Within LDA, orthorhombic OsCoNiSi$_6$ [Imm2] is found to have a volume per atom of 13.4 Å³ per atom.